DFT results

| Compound | Symmetry | System | Functional | Remark | Local moment on the B atom (charge +4, in its PAW sphere) [μB] | Local moment on the B atom (charge +2, in its PAW sphere) [μB] | Local moment on the B atom (charge 0, in its PAW sphere) [μB] | Local moment on the B atom (charge -1, in its PAW sphere) [μB] | Local moment on the B atom (charge -2, in its PAW sphere) [μB] |
|---|---|---|---|---|---|---|---|---|---|
| Mg3CdTe4 | P-43m | B on Te's site, an ordered alloy | r2SCAN+rVV10 | the spin is unsure | 0.34 | 0.30 | 0.80 | 0.54 | 0.28 |